Simulation summary

Task: estimate the HSE06 result for a sheet of Ti2S3Se (on the lattice of Hf2S3Se) (remark: doubtful: the cells may differ in a second way, such as a distortion that only some of them made, so their differences needn't come from the stated change).
Answer: theoretical smallest direct gap 1.370 eV

Task: estimate the PBEsol result for ThCr2Si2-type BaPd2As2 in I4/mmm.
Answer: total density of states (TDOS) at E_F 0.429 states/eV per atom

Task: estimate the PET-MAD-S 1.6 (machine-learned potential) result for K3Na2Cl5 in Immm (+0.5% uniaxial strain along [010]).
Answer: V/N 28 Å³ per atom

Q: What does PBE give for ordered W0.5Mo0.5O3 in P4mm (ε_biax = -1.2% in the (001) plane)?
A: The strain perpendicular to the (001) plane is 1.883 %.

Task: estimate the SevenNet-l3i5 (machine-learned potential) result for RbPF6 in R-3.
Answer: formation energy -2.8 eV/atom

Task: estimate the GFN1-xTB (tight binding) result for ordered Zr0.25Ti0.75O2 in P2 (uniaxial strain ε = +1.6% along [001]).
Answer: directional harmonic mean hole mass ⟨1/m_h*⟩⁻¹ 1.400 m_e, energy relative to the unstrained structure 1.496 meV atom⁻¹ and σ (uniaxial, tension positive) 3.026 GPa

Q: What does EAM (force field) give for Ag2 Co1 Cu1 in Pmm2?
A: The bulk modulus is 127 GPa.

Task: estimate the rev-vdW-DF2 result for V2WMoSe8 in P-6m2 (on the lattice of V2WMoS8).
Answer: magnetic moment per atom 0.1 μB per atom